We ran DFT-r2SCAN on a C_O-Sr_Hf pair in polar orthorhombic HfO2 in No. 29 (defect charge -1, O site with CN = 3, C1 point symmetry) and found that its bond length C-O (at the defect) is 1.469 Å and its net spin moment is 1 μB.
We ran DFT-r2SCAN on a Be_Ga-C_O pair in monoclinic Ga2O3 (charge +1, at a 4-fold site of Ga, 4-fold site of Ga and a 3-fold site of O, C1 symmetry) and found that its bond length C-O (at the defect) is 1.273 Å, its mean distance from Be to 2 O neighbours (for the defect's Be) is 1.529 Å and its net spin moment is 0 μB.